Computed values

Formula; Space group; Case; Theory; Remark; Result
Rb₃NbSeTe₃; #160; -; PET-OMat-S (machine-learned potential); without LO-TO splitting; ω_max(Γ) 306 cm-1
Rb₅AgO₂Te; #123; -; r2SCAN-L; -; E_f -1.10 eV atom⁻¹
WSTe; #39; using the HfSTe cell parameters; BEEF-vdW; -; density of states within about 0.2 eV of the Fermi energy 0.528 states/eV per atom
CsMgBiCl₆; #149; P = 3 GPa; DFT-PBEsol; -; volume 28.4 Å³/atom
FePdNi; #44; -; DFT-r2SCAN; -; computed band gap 0.00 eV
InGeS₃; #12; P = 0.5 GPa; SOGGA; -; computed band gap 0.62 eV
Ga4Al4Te3SeS4; P3m1; -1.5% uniaxial strain along [11-20]; SevenNet-0+D3(BJ) (machine-learned potential); -; volume 24.2 Å³/atom
SbP₃Se₆; #11; -; r2SCAN+D3(BJ); -; computed band gap 0.35 eV